At the HSE06 level, Mg on B's site next to Mg on B's site in BN [F-43m] (charge -1, spin 1/2, about C2v symmetry, nucleus: B with 4 N at 1.53 to 1.58 Å, 4.05 Å from the atom with the most spin, mean of 2 alike) shows a C_Q(¹¹B) of -0.37 MHz, an EFG asymmetry parameter η of 0.77, a Voronoi spin population of the atom of 0.002 electrons and a site-projected net spin of p character (PAW sphere) of 0.001 electrons.